Within rev-vdW-DF2, CuAg3Au4O8 (Pm) is found to have a mean distance from Ag to its 2 nearest neighbours of 2.076 Å and a mean distance from Cu to its 2 nearest neighbours of 1.841 Å.
Within BEEF-vdW, the (010) surface of La6SbTe3S2 (C2/m, #12) (t_film = 6.5 Å) (remark: doubtful: it includes the strain energy of another functional's geometry) is found to have a surface energy of 0.8 J/m².
A phosphorus-on-selenium substitution in Cr2AuSe4 (Fd-3m, #227) (doped with 6.25% phosphorus) was studied in PBEsol+DMFT, where its largest lasting moment of a d shell in the paramagnet equals 3.115 μB and its largest instantaneous moment of a d shell equals 3.361 μB.
Within MACE-MPA-0+D3(BJ) (machine-learned potential), CaTa2O6 (C2/m) (remark: without LO-TO splitting) is found to have a highest zone-center phonon of 821 cm⁻¹.
The neutral tin vacancy in SnGeSi4N8 (I-4, #82) (56-atom simulation cell) was studied in AM05, where its calculated gap between filled and empty levels equals 0.000 eV.
Rh2AgAuP4O16 (C2/m, #12) was studied in DFT-PBEsol (remark: doubtful), where its volume equals 12 Å³ per atom.
Zn substituting for Al (site 2 of 2) in Sc3Ga3Al2N8 (Cmm2) (1 in 4) was studied in DFT-r2SCAN, where its lattice constant a equals 6.514 Å, its lattice constant b equals 6.523 Å, its lattice constant c equals 9.281 Å, its mean distance from the doped site to its 4 nearest neighbours equals 2.042 Å and its change in volume per atom equals 0.865 %.
Rh4Ag5 (I4/mmm, #139) was studied in PET-OMAD-S (machine-learned potential), where its formation energy equals 0.3 eV per atom.
Y2NO (R-3m, #166) was studied in DFT-HSE06 (remark: doubtful: it includes the strain energy of another functional's geometry), where its formation energy equals -2.5 eV per atom.
Within DFT-PBEsol, the (100) surface of SrMgPd (Pnma, #62) (t_film = 15.0 Å) is found to have a work function of 3.7 eV.
A 2D form of MgWO4 (C2/c, #15) (1-layer) was studied in OFR2, where its ionization energy equals 8.2 eV.
Yb4Ni8Sn3Pb (P4/mmm, #123) was studied in rMS-RPBEl (remark: doubtful), where its density of states within about 0.4 eV of the Fermi level equals 0.632 states/eV per atom.
The neutral barium vacancy in Ba2Au3 (R-3m, #166) (35-atom simulation cell) was studied in DFT-r2SCAN, where its density of states within about 0.4 eV of the Fermi level equals 0.488 states/eV per atom.
Within PET-OMat-S (machine-learned potential), a neutral Pt vacancy in Ca3Pt2Rh2Ge4 (Immm) (33-atom cell, from the pure elements) is found to have a formation energy of 1.8 eV.
A neutral zirconium-on-tin antisite defect in a sheet of ZrSn2Se6 (36 atoms per supercell, pure elements as reference) was studied in DFT-r2SCAN, where its formation energy equals -3.6 eV.
Within DFT-PBEsol, Ta4Mn5Al (P4/mmm, #123) is found to have a density of states within about 0.4 eV of the Fermi level of 0.733 states/eV per atom, a spin polarisation near the Fermi level of -33.90 % and a largest spin moment on one atom of 0.761 μB.
β-HgS (F-43m, #216) was studied in DFT-PBEsol, where its calculated gap between filled and empty levels equals 0.000 eV.
A rhenium-on-tantalum substitution in α-Ta2C (site fraction 1/18) was studied in PET-OMat-S (machine-learned potential), where its substitution energy equals 1.0 eV.
Within DFT-PBEsol, Ca2Pd3RhGe2P2 (C2) is found to have a volume of 17 Å³ per atom.
UNiB4 (I4/mmm, #139) was studied in vdW-DF2, where its density of states within about 0.4 eV of the Fermi level equals 0.922 states/eV per atom, its spin polarisation near the Fermi level equals 36.41 % and its largest spin moment on one atom equals 1.347 μB.
Within DFT (LDA), Te substituting for S (site 1 of 3) in Pb2SSe (Pm) (1 in 12) (remark: doubtful: it includes the strain energy of another functional's geometry) is found to have a substitution energy of 0.7 eV.
A neutral arsenic-on-palladium antisite defect (next to 3 As, 8 Pd and 1 Pt) in PtPd8As2 (P-1, #2) (33 atoms per supercell, pure elements as reference) was studied in DFT-PBEsol, where its formation energy equals 0.0 eV.
Within DFT-r2SCAN, Sn6Ge14As (Cm, #8) (near pair) is found to have a lattice constant a of 7.261 Å, a lattice constant b of 12.57 Å, a lattice constant c of 24.53 Å and a shortest distance between the two As atoms of 2.862 Å.
Within HSE12+SOC, Hf2Sn2Ge4SO15 (Cm, #8) (dopant pair: middle) is found to have a calculated widest gap near the Fermi level of 2.387 eV and a calculated gap between filled and empty levels of 2.387 eV.